β-cristobalite-type GeO2(100) surface (I-42d)
functional: r²SCAN
remark: perhaps lowered by a distortion
γ_surf: 0.80 J/m2

tetragonal BeSn2Si2O7 (P-421m)
functional: r²SCAN
E_f: -2.35 eV per atom